- ordered In₀.₅Al₀.₅P₀.₇₅As₀.₂₅ (R3m, No. 160), +1.5% equibiaxial strain in (0001): r2SCAN meta-GGA V/N 24.2 Å^3/atom
- ordered Cu₂HgSi₀.₅Ge₀.₅S₄ (Pm, No. 6), ε_[100] = -1%, uniaxial: CHGNet 0.3.0 (machine-learned potential) V/N 20.0 Å^3/atom
- Na₃InI₂Cl₄ (P1̄, No. 2), +2% equibiaxial strain in (001): DD-r²SCANH calculated direct band gap 4.712 eV
- ZrPd (Cmcm): SOGGA lowest optical phonon frequency at Γ (imaginary shown as negative) 108.4 1/cm